When La₂Ga₂Se [R3̄m, #166] is calculated with r²SCAN+rVV10, the C11 is 149 GPa, the C12 is 30.4 GPa, the C13 is 44.7 GPa, the C33 is 104 GPa, the C44 is 59.9 GPa and the C14 is -22.2 GPa. When Co₃InSnS₂ [R3̄m, #166] is calculated with r²SCAN shifted to the HSE06 gap, the ordinary refractive index at 589 nm is 3.29 and the c-axis refractive index at 589 nm is 3.50.